Rh (111)/LiTaO$_{3}$ (10$\bar{1}$0) stack by r2SCAN+rVV10 with HSE06 band edges → electron Schottky barrier 1.87 eV
NaLuS$_{2}$ (10$\bar{1}$4) contacted by Ag (111), lattice match 3 by r2SCAN+rVV10 with HSE06 band edges (remark: this method failed a lab check: a barrier's change between two metals on one substrate) → electron Schottky barrier 0.977 eV, hole Schottky barrier 2.27 eV
Dy$_{2}$O$_{3}$ (110) contacted by Au (100) by r2SCAN+rVV10 with HSE06 band edges (remark: this method failed a lab check: a barrier's change between two metals on one substrate; 4f levels left out) → electron Schottky barrier 3.05 eV, hole Schottky barrier 2.44 eV
TbN (100) contacted by Nb$_{3}$Al$_{2}$C (100) by r2SCAN+rVV10 with HSE06 band edges (remark: this method failed a lab check: a barrier's change between two metals on one substrate; 4f levels left out) → electron Schottky barrier -0.348 eV, hole Schottky barrier 1.08 eV
ferroelectric orthorhombic HfO$_{2}$ (100) contacted by LaNi$_{2}$ (100) by r2SCAN+rVV10 with HSE06 band edges (remark: this method failed a lab check: a barrier's change between two metals on one substrate) → electron Schottky barrier 1.28 eV, hole Schottky barrier 4.76 eV
CaWO$_{4}$ (001) contacted by YB$_{4}$ (001) by r2SCAN+rVV10 with HSE06 band edges (remark: this method failed a lab check: a barrier's change between two metals on one substrate) → electron Schottky barrier 0.442 eV, hole Schottky barrier 5.14 eV
BaMg$_{2}$P$_{2}$ (10$\bar{1}$1) contacted by tetragonal YSi$_{2}$ (001) by r2SCAN+rVV10 with HSE06 band edges (remark: this method failed a lab check: a barrier's change between two metals on one substrate) → electron Schottky barrier 0.404 eV, hole Schottky barrier 1.35 eV
P6222 TaGe2(0001) on P-3c1 Mg4Ta2O9(0001) by r2SCAN+rVV10 with HSE06 band edges (remark: this method failed a lab check: a barrier's change between two metals on one substrate) → electron Schottky barrier 1.73 eV, hole Schottky barrier 4.16 eV
Pm-3m PrMg(100) on Pmn21 Cu3PSe4(010) by r2SCAN+rVV10 with HSE06 band edges (remark: this method failed a lab check: a barrier's change between two metals on one substrate; 4f levels left out) → electron Schottky barrier 0.535 eV, hole Schottky barrier 0.536 eV
Imm2 Cu2SnTe3(010) on Fd-3m CoCr2O4(110) by r2SCAN+rVV10 with HSE06 band edges (remark: this method failed a lab check: a barrier's change between two metals on one substrate) → electron Schottky barrier 1.75 eV, hole Schottky barrier 2.11 eV
Al$_{2}$TiO$_{5}$ (011) contacted by SrPd$_{5}$ (10$\bar{1}$0) by r2SCAN+rVV10 with HSE06 band edges (remark: this method failed a lab check: a barrier's change between two metals on one substrate) → electron Schottky barrier 0.488 eV, hole Schottky barrier 4.23 eV
Pd (001)/LaAlO$_{3}$ (10$\bar{1}$0) stack by r2SCAN+rVV10 with HSE06 band edges → electron Schottky barrier 2.55 eV
YSb contact to GaSb (110) by r2SCAN with HSE06 band edges (remark: this method failed a lab check: a barrier's change between two contacts on one III–V crystal; this method failed a lab check: a barrier's change between two nitrides or other such compounds on Si or Ge) → electron Schottky barrier 0.456 eV, hole Schottky barrier 0.0810 eV
Fm-3m Au(111) on P2/c ZnWO4(010) by r2SCAN+rVV10 with HSE06 band edges (remark: this method failed a lab check: a barrier's change between two metals on one substrate) → electron Schottky barrier 1.47 eV, hole Schottky barrier 2.87 eV
Fm-3m Au(111) on Pm-3m Rb3AuO(110) by r2SCAN+rVV10 with HSE06 band edges (remark: this method failed a lab check: a barrier's change between two metals on one substrate) → electron Schottky barrier 0.641 eV, hole Schottky barrier 0.332 eV
monolayer PdS$_{2}$ contacted by NbSe$_{2}$ by r2SCAN+rVV10 with HSE06 band edges (remark: this method failed a lab check: a barrier's change between two contacts, against spectra) → electron Schottky barrier 1.49 eV, hole Schottky barrier 0.747 eV
Rb$_{2}$PaF$_{7}$ (11$\bar{1}$) contacted by ScPd$_{3}$ (100) by r2SCAN+rVV10 with HSE06 band edges (remark: this method failed a lab check: a barrier's change between two metals on one substrate) → electron Schottky barrier 0.384 eV, hole Schottky barrier 5.54 eV
monolayer GaSe on V(110) by r2SCAN+rVV10 with HSE06 band edges (remark: the sheet didn't stay whole; this method failed a lab check: a barrier's change between two contacts, against spectra) → electron Schottky barrier 1.48 eV, hole Schottky barrier 1.51 eV
Sr$_{2}$GeSe$_{4}$ (100) contacted by LaCu$_{2}$ (0001) by r2SCAN+rVV10 with HSE06 band edges (remark: this method failed a lab check: a barrier's change between two metals on one substrate) → electron Schottky barrier 0.173 eV, hole Schottky barrier 2.46 eV
trigonal Pr$_{2}$O$_{3}$ (0001) contacted by Al (111) by r2SCAN+rVV10 with HSE06 band edges (remark: this method failed a lab check: a barrier's change between two metals on one substrate; 4f levels left out) → electron Schottky barrier 1.58 eV, hole Schottky barrier 3.61 eV
Rh contact to AlGaAs$_{2}$ (001) by r2SCAN with HSE06 band edges (remark: this method failed a lab check: a barrier's change between two contacts on one III–V crystal; this method failed a lab check: a barrier's change between two nitrides or other such compounds on Si or Ge) → electron Schottky barrier 1.09 eV, hole Schottky barrier 0.652 eV
Pm-3m Pd3Sn(111) on P4/mbm KAlF4(102) by r2SCAN+rVV10 with HSE06 band edges (remark: this method failed a lab check: a barrier's change between two metals on one substrate) → electron Schottky barrier 3.45 eV, hole Schottky barrier 6.25 eV
MgSe$_{2}$ (110) contacted by NbIr (100) by r2SCAN+rVV10 with HSE06 band edges (remark: this method failed a lab check: a barrier's change between two metals on one substrate) → electron Schottky barrier 1.16 eV, hole Schottky barrier 1.50 eV
MoO$_{3}$ (100) contacted by FeCo (110) by r2SCAN+rVV10 with HSE06 band edges (remark: this method failed a lab check: a barrier's change between two metals on one substrate) → electron Schottky barrier 0.225 eV, hole Schottky barrier 2.98 eV
monolayer SnSe2 on graphite by r2SCAN+rVV10 with HSE06 band edges (remark: this method failed a lab check: a barrier's change between two contacts, against spectra) → electron Schottky barrier 0.208 eV, hole Schottky barrier 1.23 eV
monolayer phosphorene contacted by Td-MoTe$_{2}$ by r2SCAN+rVV10 with HSE06 band edges (remark: this method failed a lab check: a barrier's change between two contacts, against spectra) → electron Schottky barrier 0.922 eV, hole Schottky barrier 0.595 eV
LiTa$_{3}$O$_{8}$ (110) contacted by NiAs (10$\bar{1}$0) by r2SCAN+rVV10 with HSE06 band edges (remark: this method failed a lab check: a barrier's change between two metals on one substrate) → electron Schottky barrier 0.237 eV, hole Schottky barrier 4.67 eV
BaSiO$_{3}$ (001) contacted by ScAs (100) by r2SCAN+rVV10 with HSE06 band edges (remark: this method failed a lab check: a barrier's change between two metals on one substrate) → electron Schottky barrier 1.69 eV, hole Schottky barrier 4.77 eV
Ga on Si(110) by r2SCAN with HSE06 band edges → electron Schottky barrier 0.736 eV, hole Schottky barrier 0.383 eV [expt.: Ga on Si: Schottky barrier for electrons 0.78 eV (single crystal, (111) face, 298 K, cleaved surface, 1 monolayer Ga coverage)]
Cs$_{2}$S$_{3}$ (110) contacted by ErAs (100) by r2SCAN+rVV10 with HSE06 band edges (remark: this method failed a lab check: a barrier's change between two metals on one substrate; 4f levels left out) → electron Schottky barrier 1.26 eV, hole Schottky barrier 1.16 eV
R-3m Bi(0001) on P4/nmm LaOF(101) by r2SCAN+rVV10 with HSE06 band edges (remark: this method failed a lab check: a barrier's change between two metals on one substrate) → electron Schottky barrier 3.31 eV, hole Schottky barrier 3.09 eV
MgO (100) contacted by Ti$_{2}$AlN (0001) by r2SCAN+rVV10 with HSE06 band edges (remark: this method failed a lab check: a barrier's change between two metals on one substrate) → electron Schottky barrier 2.52 eV, hole Schottky barrier 4.17 eV